A Zn atom (bonded to 4 O; 3.98 Å from the defect) at an O vacancy holding one H (charge -1; as H on metal; the missing O was bonded to 3 In; nearest metals In at 1.6 Å, In at 1.9 Å, In at 2.1 Å, Zn at 3.0 Å and Zn at 3.3 Å) in underdense amorphous InGaZnO4 of density 4.75 g/cm³ was studied in r2SCAN (remark: not checked against measurements; a learned potential made the glass; it may ionize in a larger cell; metals trap two of the electrons, and in HSE06 such forms are almost never as stable as charge +1; without the cell's charged background, about 0.2 eV higher per unit of positive charge; with the core hole its sign may differ), where its initial-state ΔBE(Zn 1s) vs. the Zn mean in the defect-free film equals 0.01 eV and its initial-state contribution to the Zn 1s binding energy shift, referenced to the same atom with no defect present equals -0.07 eV.
A Ga atom (bonded to 4 O; to 5 O without the defect; 3.86 Å from the defect) at an O vacancy (charge 0; the missing O was bonded to 3 Ga; nearest metals Ga at 1.2 Å, Ga at 1.9 Å, Ga at 2.5 Å, Ga at 3.3 Å and Ga at 3.4 Å) in amorphous Ga2O3 was studied in r2SCAN (remark: not checked against measurements; a learned potential made the glass; includes a lasting rearrangement of the glass; with the core hole its sign may differ), where its initial-state ΔBE(Ga 1s) vs. the Ga mean in the defect-free film equals -0.23 eV and its initial-state contribution to the Ga 1s binding energy shift, referenced to the same atom with no defect present equals -0.12 eV.
Within transition-state theory on r2SCAN+rVV10, the reaction AlMe2* → AlMe* + Me* (further dissociation; following AlMe3 → AlMe2* + Me*; the grafted Al is bonded to three Ru of the surface) on clean Ru(0001) (A = 1.01 nm² per surface cell) (remark: not checked against measurements; a higher saddle may lie on the way; a ligand had already left the adsorbed group, unlike in the equation; the starting fragment isn't quite the equation's; the surface rearranged as it relaxed) is found to have a log10(k/s⁻¹) at 100 °C of -0.4, a log10(k/s⁻¹) at 200 °C of 2.1, a log10(k/s⁻¹) at 300 °C of 3.7 and a log10(k/s⁻¹) at 400 °C of 4.8.
the aqueous conversion of [Zn(C2H8N2)2(H2O)2]²⁺ (octahedral, singlet, ligand bound by 4 amine N) to [Zn(C2H8N2)2]²⁺ (tetrahedral, singlet, ligand bound by 4 amine N) (balanced by liquid water; ligand, in any protonation state: ethylenediamine) was studied in LC-ωPBE-D3(BJ)/SMD//B3LYP-D4 with no outer waters (remark: not checked against measurements), where its standard Gibbs energy change at 25 °C equals -21.1 kJ mol⁻¹.
Within transition-state theory on RPBE, an isolated Mo atom on Co(0001) precovered with 1/4 monolayer of S (remark: not checked against measurements; the added element's arrangement is assumed; the prefactor is assumed, and may be tenfold off) is found to have a single-path hopping rate in the most favourable direction at 25 °C of 4.0 s⁻¹, a single-path hopping rate in the most favourable direction at 100 °C of 1400 s⁻¹, a single-path hopping rate in the most favourable direction at 250 °C of 1.2e+06 s⁻¹ and a single-path hopping rate in the most favourable direction at 400 °C of 5.6e+07 s⁻¹.
Within PBEsol on HSE06 geometries, an O vacancy (charge 0; 0.7 Å into the amorphous SiO2 from the interface; nearest its centre are Si at 1.3 Å, Si at 1.4 Å and O at 2.4 Å) in a stack of SiO2 on Si0.75Ge0.25(001) strained to Si (remark: atoms' shifts narrowly missed their lab check; one small model of the interface; the alloy is an ordered stand-in) is found to have an initial-state Si 2p XPS shift produced by the defect at a single atomic site 1.3 Å from its center of 0.01 eV, an initial-state Si 2p XPS shift produced by the defect at a single atomic site 1.4 Å from its center of -0.07 eV, an initial-state O 1s XPS shift produced by the defect at a single atomic site 2.4 Å from its center of 0.07 eV, an initial-state O 1s XPS shift produced by the defect at a single atomic site 2.5 Å from its center of -0.01 eV, a defect-induced ΔEB(O 1s) (initial state, averaged over 2 atoms 2.6 Å from the defect center) of 0.04 eV and an initial-state Si 2p XPS shift produced by the defect at a single atomic site 3.1 Å from its center of 0.15 eV.
L21 AlNi2V (r2SCAN-optimized geometry) was studied in PBEsol (remark: the lattice has imaginary phonons at 295 K in one or more functionals), where its mean Fermi velocity vF equals 2.62 ×10⁵ m/s.
an O vacancy in a TaN(001)/monoclinic HfO2(001)/TaN(001) stack (4.4 angstrom from the electrode's outer atomic plane at interface no. 1, inside monoclinic HfO2, bonding partners 3 Hf, 7.5×10¹³ per square centimetre) was studied in r2SCAN (remark: one site in one model; unstable Bader basins), where its defect-to-electrode electron transfer (Bader charge analysis) equals -0.02.